Formula, Functional, Remark, Dissociation energy D_0 [eV]
gas-phase dissociation InH2(NHtBu)⁺ → InH2 + NHtBu⁺ (rearranged), ωB97M-V//ωB97X-D3(BJ), not checked against measurements, 0.30